Formula; Symmetry; Case; Theory; Surface formation energy [J m⁻²]
Ag₈Au; I4/mmm, no. 139; (100) slab, slab thickness = 17.2 Å; r²SCAN; 1.09